Simulation summary

formula; symmetry; case; method; remark; substitution energy E_sub [eV]
Ti₂GaN; P6₃/mmc; Co at the Ga position, substitution level 1/8; HSE06; -; 2.13
Ba5Sb4; P21/c; Pb substituting for Sb (7-fold site), 1 in 16; PBEsol+D3(BJ); doubtful: it includes the strain energy of another functional's geometry; 1.86
CaGe2O5; P-1; Br substituting for O (site 1 of 5), 1 in 20; r2SCAN; -; 5.81
MgPb₃S₂Se₂; R3m; Sb at the Pb position (next to 6 S), substitution level 1/12; HSE06; doubtful: it includes the strain energy of another functional's geometry; 1.73
ScInGaN3; P3m1; Cd substituting for Sc (site 2 of 2), 1 in 6; HSE06; doubtful: it includes the strain energy of another functional's geometry; 6.64
Hg2GeSiAs4; I-4; Au substituting for Hg (site 1 of 2), 1 in 8; SOGGA; doubtful: it includes the strain energy of another functional's geometry; 0.39
Al₄N₃P; Cmc2₁; O at the N position (site 1 of 2), substitution level 1/18; r²SCAN+D4; doubtful: it includes the strain energy of another functional's geometry; -1.36
B1 yttrium mononitride; -; Cr at the Y position, substitution level 1/16; r2SCAN; -; 3.72
SrVO₃; P2₁/m; Bi at the vanadium position, substitution level 1/6; r²SCAN+D3(BJ); doubtful: it includes the strain energy of another functional's geometry; 5.13
A15 triniobium aluminide; Pm3̄n; Ir at the Al position, substitution level 1/8; r2SCAN; -; -1.37
MgZnGaAl₂; I4mm; In at the Mg position, substitution level 1/5; PET-MAD-S 1.6 (machine-learned potential); -; 0.48
lead(IV) oxide; Pnma; W at the Pb position, substitution level 1/8; r2SCAN; -; -5.69